Simulation summary

Formula & Space group & System & Functional & Remark & Result \\
\hline
Nb2AlC MAX phase & P63/mmc & - & DFT (PBEsol) & - & density of states N(E) averaged over approximately E_F ± 0.2 eV 0.394 states/eV per atom \\
KNaLiAu3P2 & R3m, no. 160 & - & SOGGA11-X & - & calculated smallest valence-to-conduction band gap at the same k-point 2.434 eV; median photon energy hν for optical transitions 4.464 eV \\
SrAg2SnS3Se & P1, no. 1 & -0.75% [010] uniaxial strain & optPBE-vdW & doubtful: the gap is so narrow that the bands may be crossed or inverted & calculated energy band gap 0.11 eV \\
Sc2PtAl4Ge2 & I4/mmm & - & DFT (PBEsol) & - & formation energy -0.70 eV per atom \\
Cs3Tl2GaO6 & C2/m, no. 12 & ε_biax = +1.5% in the (010) plane & HSE06 hybrid DFT & - & a-axis lattice constant 6.007 Å; b lattice parameter 10.13 Å; c 7.049 Å; crystallographic density D_x 7.853 g cm⁻³; average distance from each atom to its closest neighbor 2.356 Å; smallest first-neighbour distance of cesium 2.970 Å \\
LiNCO & R3m & - & HSE06 hybrid DFT & - & crystallographic density D_x 1.840 g cm⁻³; average distance from each atom to its closest neighbor 1.431 Å; a-axis lattice constant 3.278 Å; c 14.25 Å; average of the 6 shortest interatomic distances from the Li site 2.234 Å \\
C4H3As3 & Pc, no. 7 & - & DD-RSH-CAM & doubtful: the step to a band edge, which was taken from another method's bands, may not hold here & calculated energy band gap 3.58 eV \\
MoC & P63/mmc & - & RPA@r2SCAN & - & energy per atom referenced to the WC-type structure 262.3 meV/atom \\
Co2PtNi & P4/mmm, no. 123 & ε_biax = -0.8% in the (001) plane & DFT (PBEsol) & - & (001) out-of-plane strain 0.829 % \\
C6H7N3O3 & P21/c & +0.8% biaxial strain in the (001) plane & rVV10 & doubtful & electron effective mass 4.82 m₀ \\
TiWAl10 & P312, no. 149 & - & AM05 & doubtful: it includes the strain energy of another functional's geometry & formation energy -0.17 eV per atom \\
UPd2Si2 & I4/mmm, no. 139 & ε_biax = +2.4% in the (001) plane & DFT (PBEsol) & - & density of states N(E) averaged over approximately E_F ± 0.4 eV 1.574 states/eV per atom; strain energy 11.52 meV/atom; average in-plane stress (σ_xx + σ_yy)/2 (tensile > 0) 4.090 GPa \\